Task: estimate the HSE06 hybrid DFT result for a sheet of MoSTe.
Answer: calculated band gap 2.0 eV

Task: estimate the PBE+D3 result for InGa2Al2P5 (Imm2).
Answer: calculated band gap 1.4 eV

Q: What does HSE06 hybrid DFT give for a sheet of B₄NP₃?
A: The calculated band gap is 2.2 eV.

Q: What does HSE06@PBE give for the (111) surface plane of antifluorite potassium selenide (17.2 Å thick)?
A: The calculated band gap is 3.0 eV.

Q: What does r2SCAN meta-GGA give for the (11-20) surface plane of Cd₂HgS₂Se (P3m1) (6.4 Å thick)?
A: The calculated band gap is 1.6 eV.

Q: What does r2SCAN meta-GGA give for the (100) surface plane of ordered Ge₀.₅Si₀.₅O₂ (P-42₁m) (8.7 Å thick)?
A: The calculated band gap is 3.5 eV.

Q: What does r2SCAN meta-GGA give for the (110) surface of CoCuAl2 (P4/mmm) (12.2 Å film)?
A: The calculated band gap is 0.0 eV.

Task: estimate the revPBE result for B₅LaP (P4mm).
Answer: calculated band gap 0.0 eV

Q: What does PBEsol0 give for the (11-20) surface of SiGe (P-6m2) (7.8 Å film, hydrogen-capped)?
A: The calculated band gap is 2.8 eV.
Experiment gives Si0.5Ge0.5 (alloy, amorphous) an optical gap of 1.43 eV (film, hydrogenated a-Si,Ge:H, about 50 at.% Ge, magnetron sputtered, Tauc plot).

Task: estimate the r2SCAN meta-GGA result for Na₃S₄Se₂Y₃ (P-1).
Answer: calculated band gap 2.6 eV

Q: What does HSE06@PBE give for InAlN2 (P3m1)?
A: The calculated band gap is 2.1 eV.
As measured, Al0.5In0.5N (alloy, wurtzite, P63mc) has an optical gap of 2.56 eV (film, sputtered on sapphire, degenerate n-type 10^20-10^21 cm-3, Burstein-Moss shifted).

Q: What does PBE+D3(BJ) give for the (11-20) surface plane of ordered Cd₀.₅Zn₀.₅S (P3m1) (5.9 Å thick)?
A: The calculated band gap is 2.4 eV.

Q: What does r2SCAN meta-GGA give for the (010) surface plane of Cd₂HgSTe₂ (Imm2) (6.7 Å thick)?
A: The calculated band gap is 1.0 eV.

Task: estimate the HSE06 hybrid DFT result for ordered CsIn₀.₅Al₀.₅Cl₃ (Fm-3m).
Answer: calculated band gap 3.4 eV

Q: What does HSE06@PBE give for a sheet of ordered Mo₀.₅W₀.₅S₂?
A: The calculated band gap is 2.3 eV.

Q: What does r2SCAN meta-GGA give for ordered Al₀.₇₅Ga₀.₂₅As₀.₅Sb₀.₅ (Pmm2)?
A: The calculated band gap is 0.9 eV.

Q: What does r²SCAN+D3(BJ) give for a sheet of aluminum monoselenide (C2/m) (3 monolayers)?
A: The calculated band gap is 1.7 eV.

Task: estimate the DFT (PBEsol) result for Sb3As (R3m).
Answer: calculated band gap 0.0 eV

Q: What does DFT (PBE) give for the (11-20) surface of Si3C (R3m) (6.6 Å film)?
A: The calculated band gap is 0.0 eV.

Task: estimate the HSE06 hybrid DFT result for SiSn (P-6m2) (remark: doubtful: differences from other cells or methods may come from unequal k-meshes, smearings or other settings).
Answer: calculated band gap 0.5 eV

Task: estimate the PBE+D3 result for θ-aluminum oxide (C2/m).
Answer: calculated band gap 4.5 eV
Experiment gives Al2O3 (C2/m) a band gap of 7.4 eV (θ).

Task: estimate the PBEsol+D3(BJ) result for ordered Zn₀.₅Cd₀.₅Cl₁.₅Br₀.₅ (P3m1).
Answer: calculated band gap 2.9 eV

Q: What does DFT (PBE) give for CuNi (C2/m)?
A: The calculated band gap is 0.0 eV.

Task: estimate the HSEsol result for the (010) surface plane of HfO₄Sn (Pnc2) (9.8 Å thick).
Answer: calculated band gap 3.9 eV

Task: estimate the WC result for PZO (P4mm).
Answer: calculated band gap 2.1 eV

Task: estimate the DFT (PBEsol) result for ordered Sc₀.₆In₀.₄N (Immm).
Answer: calculated band gap 0.9 eV

Task: estimate the HSE06 hybrid DFT result for the (110) surface plane of thorite (thorium orthosilicate) (10.1 Å thick).
Answer: calculated band gap 5.8 eV

Q: What does vdW-DF-cx give for WMoS3Se (Pm)?
A: The calculated band gap is 0.8 eV.

Task: estimate the HSE06 hybrid DFT result for the (001) surface of SnGeO4 (P-421m) (6.1 Å film).
Answer: calculated band gap 3.0 eV

Q: What does WC give for As₃Ga₂In₄P₃ (Cm) (remark: doubtful: the gap is so narrow that the bands may be crossed or inverted)?
A: The calculated band gap is 0.1 eV.

Task: estimate the DFT (PBEsol) result for a (110) film of LaC2 (about 14 Å thick).
Answer: calculated band gap 0.0 eV

Q: What does optB88-vdW give for a sheet of Janus PtSSe (P3m1) (2 layers)?
A: The calculated band gap is 0.6 eV.